Computed values

- Ge2MgS2Te [P3m1, trigonal]: r²SCAN CBM effective mass 0.33 m_0
- C3Lu2N6 [C2/m, monoclinic]: r²SCAN CBM effective mass 0.76 m_0
- AsMgSb [I2_12_12_1, orthorhombic]: optB86b-vdW CBM effective mass 0.16 m_0
- Zn2Cd3Te5 [I-4m2]: TASK CBM effective mass 0.14 m_0
- Ca3Se4Sn [Cmmm, orthorhombic]: LDA (VWN) (remark: doubtful) CBM effective mass 0.43 m_0
- Ba2Cl2MgS2 [I4/mmm, tetragonal]: r²SCAN (remark: doubtful) CBM effective mass 0.96 m_0
- BeAg2SnTeSe3 [P1]: PBEsol CBM effective mass 0.06 m_0
- Li2P2PbSr [P-3m1, trigonal]: TASK CBM effective mass 0.24 m_0
- NaBiSe2 [R3m]: PBEsol CBM effective mass 0.16 m_0
- Cl6SiTl2 [Fm-3m, cubic]: N12 CBM effective mass 0.62 m_0
- Mg3PbSe6Zn2 [Cm, monoclinic]: PBEsol CBM effective mass 1.46 m_0
- ordered InP0.8As0.2 [R3m, rhombohedral]: PBEsol (remark: doubtful: the gap is so narrow that the bands may be inverted) CBM effective mass 0.03 m_0
- CuFrS [Cmcm, orthorhombic]: r2SCAN+rVV10 CBM effective mass 0.39 m_0
- Al2AsB4N5 [R3, rhombohedral]: N12 CBM effective mass 1.20 m_0
- ordered Zn0.6Hg0.4Te [R3m, rhombohedral]: r2SCAN+SOC (remark: doubtful: the gap is so narrow that the bands may be inverted) CBM effective mass 0.04 m_0
- Li2NaP [R3m, rhombohedral]: LDA+SOC CBM effective mass 0.17 m_0
- CdGeSe7Zn5 [R3m, rhombohedral]: LDA CBM effective mass 0.15 m_0
- AgCl6CsFrSc [F-43m, cubic]: r2SCAN+rVV10+SOC (remark: doubtful) CBM effective mass 6.09 m_0
- AsKLi2 [R3m, rhombohedral]: MVS CBM effective mass 0.28 m_0
- Cd2MgSeTe2 [Imm2]: r²SCAN CBM effective mass 0.13 m_0
- BaF6Pb [R-3, rhombohedral]: PBEsol CBM effective mass 0.73 m_0
- BrO4Sb3 [P4/mmm, tetragonal]: LDA CBM effective mass 0.25 m_0
- Ba2CdF2Se2 [P-4m2, tetragonal]: LDA CBM effective mass 0.27 m_0
- Cl4Na2O2Ru [I4/mmm, tetragonal]: PBEsol (remark: doubtful) CBM effective mass 2.56 m_0
- BeCdS4Zn2 [I-42m, tetragonal]: GLLB-SC CBM effective mass 0.23 m_0
- CdIn4MgO8 [F-43m, cubic]: r²SCAN CBM effective mass 0.23 m_0
- CaWSeO3 [P1]: TASK CBM effective mass 2.83 m_0
- BeHg2S4Zn [P3m1, trigonal]: PBEsol CBM effective mass 0.08 m_0
- AlInO3 [R3c, rhombohedral]: PBEsol CBM effective mass 0.28 m_0
- Al7P2As2Sb3 [I-4m2]: AM05 CBM effective mass 0.19 m_0
- BrClI2La4O4 [I4mm, tetragonal]: r²SCAN (remark: doubtful: it relaxed to a cell whose proportions differ from the given one's by over 8%) CBM effective mass 0.93 m_0
- Ge2MgS2Se [Immm, orthorhombic]: LAK (remark: doubtful) CBM effective mass 0.33 m_0